Simulation summary

crystal & case & functional & remark & result \\
\hline
TiO$_2$:Ga (rutile, 2 Ga_Ti + 1 V_O in 8 f.u.) & (110) layer lattice-matched by strain to MoO$_2$, lowest in energy of the arrangements tried, space group P1, parent rutile cell axes with a ≤ b & r2SCAN+rVV10 & not checked against measurements; for one orientation of the dopants; undoped rutile TiO2 comes out much too soft; includes local shifts around the defects & average Ti polar off-centering along a 0.010 Å; mean Ti polar displacement ⟨u$_b$⟩ 0.056 Å; polar displacement parallel to c averaged over titanium sites 0.056 Å \\
perovskite SrTiO$_3$ with 3 Ti replaced by Zr in a supercell of 8 formula units & one SQS realization, zero-stress geometry, s.g. P1, a ≤ b ≤ c in pseudocubic notation & r2SCAN+rVV10 & not checked against measurements; omits the quantum motion that keeps real SrTiO3 non-polar; includes local shifts around the defects & average Ti polar off-centering along a 0.079 Å; mean Ti polar displacement ⟨u$_b$⟩ 0.079 Å; polar displacement parallel to c averaged over titanium sites 0.047 Å \\
SrTiO$_3$ in its perovskite form & (111) film clamped to the lattice of SrMoO3, space group Cc, pseudocubic axes a ≤ b ≤ c & PBEsol & not checked against measurements; functionals give different space groups; omits the quantum motion that keeps real SrTiO3 non-polar & average Ti polar off-centering along a 0.087 Å; mean Ti polar displacement ⟨u$_b$⟩ 0.073 Å; polar displacement parallel to c averaged over titanium sites 0.069 Å \\
perovskite SrTiO3 with 1 Hf for Ti in 4 formula units & (110) film at 0% biaxial strain, space group P1, pseudocubic axes a ≤ b & r2SCAN+rVV10 & not checked against measurements; for one orientation of the dopants; omits the quantum motion that keeps real SrTiO3 non-polar; includes local shifts around the defects & average Ti polar off-centering along a 0.046 Å; mean Ti polar displacement ⟨u$_b$⟩ 0.047 Å; polar displacement parallel to c averaged over titanium sites 0.064 Å \\
Sn-alloyed anatase TiO$_2$ with 1 Sn on the Ti sublattice per 8 formula units & (101) film at -2% biaxial strain, space group Cm, the ideal anatase cell's axes & LDA & not checked against measurements; includes local shifts around the defects & average Ti polar off-centering along a 0.015 Å; mean Ti polar displacement ⟨u$_b$⟩ 0.000 Å; polar displacement parallel to c averaged over titanium sites 0.002 Å; ionic polarization P$_{ion}$ (nominal charges) 1.1 μC/cm² \\
perovskite BaTiO3 with 1 Al for Ti and 1 F for O in 8 formula units & lowest arrangement found, stress-free, space group Cm, pseudocubic axes a ≤ b ≤ c & LDA & not checked against measurements; includes local shifts around the defects & average Ti polar off-centering along a 0.009 Å; mean Ti polar displacement ⟨u$_b$⟩ 0.009 Å; polar displacement parallel to c averaged over titanium sites 0.128 Å \\
a (111) superlattice of perovskite SrTiO3 and SrZrO3 & 2 and 2 cation planes in turn, stress-free, space group Pc, pseudocubic axes a ≤ b ≤ c & LDA & not checked against measurements; omits the quantum motion that keeps real SrTiO3 non-polar & average Ti polar off-centering along a 0.017 Å; mean Ti polar displacement ⟨u$_b$⟩ 0.006 Å; polar displacement parallel to c averaged over titanium sites 0.006 Å; ionic polarization P$_{ion}$ (nominal charges) 0.4 μC/cm² \\
defective SrTiO$_3$ (perovskite, 4 f.u. cell, 1 Ti vacancy + 2 O vacancies) & minimum-energy configuration among those sampled, fully optimized, Cm symmetry, a ≤ b ≤ c in pseudocubic notation & LDA & not checked against measurements; functionals disagree on whether it's polar; omits the quantum motion that keeps real SrTiO3 non-polar; includes local shifts around the defects & average Ti polar off-centering along a 0.115 Å; mean Ti polar displacement ⟨u$_b$⟩ 0.050 Å; polar displacement parallel to c averaged over titanium sites 0.000 Å \\
Y/Al co-doped CaTiO$_3$ perovskite (3 Y replacing Ca and 3 Al replacing Ti per 8 f.u.) & one SQS realization, zero-stress geometry, s.g. P1, a ≤ b ≤ c in pseudocubic notation & r2SCAN+rVV10 & not checked against measurements; the perovskite cell's tilts and polarity may come from its cation order; includes local shifts around the defects & average Ti polar off-centering along a 0.003 Å; mean Ti polar displacement ⟨u$_b$⟩ 0.010 Å; polar displacement parallel to c averaged over titanium sites 0.015 Å \\
rutile TiO2 with 2 Al for Ti and 1 O vacancy in 16 formula units & lowest arrangement found, (110) film clamped to the lattice of SnO2, space group P1, the ideal rutile cell's axes a ≤ b & PBEsol & not checked against measurements; the rutile cell can't hold a distortion that may lower it; for one orientation of the dopants; undoped rutile TiO2 comes out much too soft; includes local shifts around the defects & average Ti polar off-centering along a 0.050 Å; mean Ti polar displacement ⟨u$_b$⟩ 0.018 Å; polar displacement parallel to c averaged over titanium sites 0.034 Å \\
rutile TiO$_2$ with 2 N_O + 1 V_O per 16 f.u. & most stable ordering identified (Cm), optimized at zero stress, undistorted rutile axes labeled so that a ≤ b & PBEsol & not checked against measurements; undoped rutile TiO2 comes out much too soft; includes local shifts around the defects & average Ti polar off-centering along a 0.033 Å; mean Ti polar displacement ⟨u$_b$⟩ 0.033 Å; polar displacement parallel to c averaged over titanium sites 0.040 Å \\
TiO$_2$/SiO$_2$ superlattice (rutile phase, (110) stacking) & 1 and 1 cation planes in turn, stress-free, space group Pmm2, the ideal rutile cell's axes a ≤ b & LDA & not checked against measurements; undoped rutile TiO2 comes out much too soft & average Ti polar off-centering along a 0.000 Å; mean Ti polar displacement ⟨u$_b$⟩ 0.000 Å; polar displacement parallel to c averaged over titanium sites 0.053 Å \\
rutile TiO$_2$ with 1 substitutional Mg_Ti and 1 interstitial Mg in 16 formula units & most stable ordering identified (Cm), optimized at zero stress, undistorted rutile axes labeled so that a ≤ b & r2SCAN+rVV10 & not checked against measurements; the rutile cell can't hold a distortion that may lower it; undoped rutile TiO2 comes out much too soft; includes local shifts around the defects & average Ti polar off-centering along a 0.003 Å; mean Ti polar displacement ⟨u$_b$⟩ 0.014 Å; polar displacement parallel to c averaged over titanium sites 0.000 Å; ionic polarization P$_{ion}$ (nominal charges) 2.3 μC/cm² \\
(001)-oriented anatase TiO$_2$/HfO$_2$ superlattice & 1 and 1 cation planes in turn, stress-free, space group C2, the ideal anatase cell's axes a ≤ b & r2SCAN+rVV10 & not checked against measurements & average Ti polar off-centering along a 0.098 Å; mean Ti polar displacement ⟨u$_b$⟩ 0.098 Å; polar displacement parallel to c averaged over titanium sites 0.000 Å \\
anatase-type TiO$_2$ containing 2 interstitial H and 2 Ti-site In for every 8 formula units & most stable configuration found, fully relaxed cell, P1 symmetry, ideal anatase axes with a ≤ b & PBEsol & not checked against measurements; includes local shifts around the defects & average Ti polar off-centering along a 0.014 Å; mean Ti polar displacement ⟨u$_b$⟩ 0.036 Å; polar displacement parallel to c averaged over titanium sites 0.037 Å; ionic polarization P$_{ion}$ (nominal charges) 2.8 μC/cm² \\
a (100) superlattice of rutile TiO2 and ZrO2 & 3 and 3 cation planes in turn, stress-free, space group P2, the ideal rutile cell's axes & PBEsol & not checked against measurements; undoped rutile TiO2 comes out much too soft & average Ti polar off-centering along a 0.000 Å; mean Ti polar displacement ⟨u$_b$⟩ 0.000 Å; polar displacement parallel to c averaged over titanium sites 0.242 Å \\